Calculated properties

We ran r2SCAN on an O atom (neighbours Zn at 2.01 Å (which has 4 O), In at 2.15 Å (6 O), In at 2.16 Å (6 O), In at 2.18 Å (5 O); 2.27 Å from the defect) at an O vacancy holding one H (charge +1; as H on metal; the missing O was bonded to 3 In and 1 Zn; nearest metals In at 2.0 Å, Zn at 2.0 Å, In at 2.3 Å, In at 2.4 Å and Ga at 3.2 Å) in amorphous indium gallium zinc oxide with an atomic ratio of In:Ga:Zn = 2:1:1 (remark: not checked against measurements; a learned potential made the glass; without the cell's charged background, about 0.2 eV higher per unit of positive charge; with the core hole its sign may differ) and found that its initial-state O 1s binding-energy shift (relative to its element's mean in the defect-free film) is -0.05 eV and its initial-state O 1s binding-energy shift (relative to the same atom without the defect) is 0.86 eV. When the etch step (*Ge)(*GeH)2GeBr + HBr(g) → (*GeH)2GeBr2 + *GeH (HBr breaking the Ge-Ge back bond) on H-terminated Ge(110) (one H per surface Ge atom) (1.36 nm² slab model) is calculated with HSE06-D3(BJ)//r2SCAN+rVV10 (remark: r2SCAN+rVV10 missed its lab check on barriers), the activation barrier (from the adsorbed state) is 1.98 eV, the transition-state energy (relative to the separated reactants) is 1.72 eV and the reverse barrier is 1.90 eV. We ran DD-PBE0 on HSE06 geometries on the B-Mg pair (B(Si)–Mg(Si)) in 4H-silicon carbide (4H polytype, charge 0, spin 3/2, on the quasi-cubic site of Si and the quasi-cubic site of Si, about C1 symmetry, nucleus: C with 1 B at 1.67 Å, 2 Si at 1.88 to 1.89 Å and 1 Mg at 2.12 Å, with the most spin) (remark: the ground state is unsure) and found that its isotropic ¹³C hyperfine coupling a is 17.0 MHz, its axial ¹³C hyperfine coupling b (A∥ = a + 2b) is 16.0 MHz and its net spin on the atom (in its Voronoi cell) is 0.530 electrons. We ran PBEsol on Nb self-diffusion along the Σ5 (310)[001] symmetric tilt grain boundary in bcc Nb (remark: the same calculation in r2SCAN missed its lab check) and found that its formation energy of the Nb vacancy is 1.49 eV and its formation energy of the Nb self-interstitial is 0.37 eV. When In at the Σ17 (530)[001] symmetric tilt grain boundary in bcc Mo (one solute atom per 0.87 nm²) is calculated with RPBE (remark: only its sign in r2SCAN was checked against measurements), the Rice-Wang change in the work of separation per solute atom (negative if embrittling) (solute left where the cleavage finds it) is -1.31 eV. When an O vacancy with 2 H atoms added near the interface between HfO2 and GaN(0001) (0.8 Å from the Ga-face GaN (0001) interface (interface 1) into the amorphous HfO2) is calculated with HSE06 (remark: one site in one model; includes a wider rearrangement of the stack; a lower structure may be missing; the passivant doesn't stay bonded at the defect; not checked against measurements), the binding energy (positive if bound) relative to 2 free H atoms (Fermi level at the VBM of GaN) is 8.22 eV. When the Be-Li pair (Be(Ga)–Li(Ga)) in β-gallium oxide (charge 0, spin 1/2, on the Ga site with 4 O at a mean 1.84 Å and the Ga site with 4 O at a mean 1.84 Å, about C1 symmetry, nucleus: Li with 4 O at 1.85 to 2.10 Å, part of the defect, 1.93 Å from the atom with the most spin) is calculated with HSE06, the isotropic ⁷Li hyperfine coupling a is -2.85 MHz, the axial ⁷Li hyperfine coupling b (A∥ = a + 2b) is 2.42 MHz, the quadrupole coupling eQVzz/h of ⁷Li is 0.27 MHz, the field-gradient asymmetry η is 0.86, the net spin on the atom (in its Voronoi cell) is -0.003 electrons and the net p spin on the atom (in its PAW sphere) is -0.001 electrons. We ran RPBE//rev-vdW-DF2 on the reaction ZrHCl3* + H* → ZrCl3* + H2* on Al-terminated D023-ZrAl3(110) (remark: this method puts whole depositions too far uphill) and found that its reaction energy (each species adsorbed separately) is 0.86 eV. When the reaction Si-O + HF → Si-F + H-O of one molecule with one Si-O bond in CaMgSi2O6 with an amorphous structure (for one 1.62 Å Si–O bond chosen for a low-energy transition state, attacked Si bonded to 4 O, leaving O bonded to 1 Si and 2 Mg at 110° and 120° to that bond) is calculated with transition-state theory on r2SCAN+rVV10 (remark: not checked against measurements; a learned potential made the glass; other bonds change too; the search is unsure in glasses with a metal; the highest of 2 saddles; the attacked bond doesn't fully break; no tunnelling or back reaction), the log10 of the rate per bond in s⁻¹ (in equilibrium with the gas at 1 bar, 400 °C) is 8.9 and the log10 of the rate per bond in s⁻¹ (in equilibrium with the gas at 1 bar, 900 °C) is 7.6. We ran B3LYP-D4/C-PCM on the first intermediate in the aqueous cleavage of the Si-O bond of SiF3-OSn(OH)3 (a cluster model of a silicate of Sn) by H3PO4 (3 further explicit waters, etchant at 1 mol/L, associative path; at this point: adduct) and found that its Si-O distance (bond to the leaving group) is 1.612 Å. When a Si dangling bond (backed by two Si and one Ge) with added F near the interface of nitrided SiO2 on Si0.75Ge0.25(110) strained to Si (distance from interface 2 into the Si0.75Ge0.25: 1.0 Å) is calculated with HISS (remark: one site in one model; the site was built around H, so may be tight; a lower structure may be missing; not checked against measurements), the passivation reaction energy (negative if exothermic) exchanging atoms with F2 molecules (Fermi level at mid-gap of Si0.75Ge0.25) is -5.06 eV and the passivation reaction energy (negative if exothermic) from HF, releasing 1/2 H2 (Fermi level at mid-gap of Si0.75Ge0.25) is -2.02 eV. When a Zn atom (bonded to 4 O; 2.85 Å from the defect) at an O vacancy holding one H (charge +1; as H on metal; the missing O was bonded to 1 In and 3 Zn; nearest metals Zn at 1.7 Å, In at 1.9 Å, Zn at 2.2 Å, Zn at 2.7 Å and In at 3.3 Å) in amorphous In-Zn oxide (In:Zn = 1:2) is calculated with r2SCAN (remark: such values missed their lab check; a learned potential made the glass), the quadrupole coupling C_Q of ⁶⁷Zn is -11.4 MHz and the field-gradient asymmetry η is 0.70. We ran r2SCAN on Si on Y's site next to a vacancy of O in cubic Y2O3 (Ia-3) (charge +3, C1 symmetry, local vibrational mode: the highest of 4) (remark: its lab check passed, but had no case like this) and found that its isotope shift of the harmonic wavenumber (³⁰Si in place of ²⁸Si at the defect's Si) is -12.2 cm-1. When V_O defect in amorphous InGaZnO4 with a low density of 4.75 g/cm³ is calculated with HSE06 + transition-state theory with r2SCAN prefactors (remark: a learned potential made the glass; not checked against measurements), the standard deviation over samples of the activation energy of the defect's diffusivity (charge +2, 100 to 400 °C) is 0.16 eV. When an ordered monolayer of the carboxylic acid C12H25NO2 (R-COOH → RCOO* + ½ H2, R = 11-aminoundecyl) on clean RuAl(110) surface (coverage 5.32 molecules nm⁻², 2 per surface cell) is calculated with rev-vdW-DF2 (remark: this kind of calculation missed its lab check; r2SCAN+rVV10's magnetism here may be an artefact), the monolayer thickness (from the uncoated surface's top atom to the molecules', not counting H) is 16.5 Å. We ran PBEsol on substitutional Mo on the Co site at the coincidence-site interface of Si-terminated CoSi2(111) and elemental Ru(0001) (interfacial solute density of one atom per 0.86 nm², 7:13 surface cells in coincidence at 5.2°, ruthenium layer strained by 2% and 2%) (remark: the same calculation in r2SCAN missed its lab check; an idealized interface, with no sites tried inside the Ru; the conductor would break within itself first) and found that its Rice-Wang change in the work of separation per solute atom (negative if embrittling) (solute on the CoSi2 fracture surface) is 1.08 eV. We ran r2SCAN on the Nb-Si pair (Nb(Hf)–Si(Hf)) in monoclinic hafnium oxide (P2_1/c) (total spin moment of 0 μB in the +1 charge state and 1 μB in the 0 charge state) (remark: from an extrapolated curve; such barriers missed their lab check, and real ones can be far lower) and found that its classical capture barrier from the configuration-coordinate curves (electron capture at charge +1) is 0.05 eV. We ran a mean-field microkinetic model on r2SCAN+rVV10//rev-vdW-DF2 (worse than guessing on published processes) on thermal atomic layer deposition of TiSi on Si-terminated TiSi(210) (cell setting b < c < a) using Ti(N(CH3)2)4 followed by SiH3CH3 (doses: 10 Pa for 2 s then 100 Pa for 10 s, with 5 s purges) (remark: this model missed its lab check; growth from the precursor alone may be false; the model has no sink for the precursor's carbon, so any that stays limits growth; saturation is unsure, as dense layers rebuild the surface; no growth of TiSi, with solid C favoured; that may be false, as this functional puts deposition too far uphill; the precursor alone deposits more if its residues can form a compound) and found that its net Si growth per cycle (300 °C) is 0.00 atoms/nm², its net Ti growth per cycle (300 °C) is 0.00 atoms/nm², its net Si growth per cycle (400 °C) is 0.00 atoms/nm² and its net Ti growth per cycle (400 °C) is 0.00 atoms/nm². We ran harmonic transition-state theory on RPBE//rev-vdW-DF2 on the reaction Rh(acac)(CO)2* → Rh(CO)2* + acac* on Rh(211) precovered with 5.6 Al per nm² (1.78 nm² cell, acac: acetylacetonate) (remark: the barrier may be too high, as the path starts above the reactants' lowest state; may be too fast, as any rise to the separated fragments isn't counted; further bonds break past the saddle) and found that its log10 of the reaction probability per collision from the gas (300 °C) is 0.0. When the reaction Al(CH3)* + H* → Al* + CH4* on Al/Cu-terminated θ-CuAl2(101) is calculated with optB88-vdW//rev-vdW-DF2 (remark: the same calculation in rev-vdW-DF2 missed its lab check), the activation barrier from the separately adsorbed reactants is 1.69 eV. When a La dopant on an Al site (La(Al)) in cubic Mo3Al (Pm-3n) is calculated with r2SCAN (remark: not checked against measurements), the solution energy (against bulk La and bulk Al) is 5.68 eV. When the reaction H2* → 2 H* on Ru(10-15) precovered with 1.8 dmbd per nm² (1.69 nm² cell, dmbd: 2,3-dimethylbutadiene) is calculated with harmonic transition-state theory on optB88-vdW//rev-vdW-DF2 (remark: the same calculation in rev-vdW-DF2 missed its lab check on clean surfaces' barriers; no saddle was found on the path), the log10 of the backward rate constant in s⁻¹ (300 °C, per site at unit coverages) is 7.3 and the log10 of the reaction probability per collision from the gas (300 °C, if the layer doesn't block it) is 0.0. When the gas-phase dissociative electron attachment e⁻ + CoCp(CO)(CNMe) → Co(CO)(CNMe) + Cp⁻ (CNMe: methyl isocyanide) is calculated with r2SCAN-D4//ωB97X-D3(BJ) (remark: not checked against measurements), the thermochemical threshold energy at 0 K is 1.84 eV. We ran HSE06 on the La-vacancy pair (La(Zr)–Va(O)) in baddeleyite (zirconia) (charge -2, spin 1/2, on the O site with 3 Zr at a mean 2.09 Å, about C1 symmetry, nucleus: O with 4 Zr at 2.11 to 2.46 Å, 2.46 Å from the atom with the most spin) and found that its principal ¹⁷O hyperfine value (smallest in size) is -4.92 MHz, its principal ¹⁷O hyperfine value (middle in size) is -5.39 MHz, its principal ¹⁷O hyperfine value (largest in size) is -8.06 MHz and its core-polarization part of the isotropic ¹⁷O hyperfine coupling is 0.52 MHz.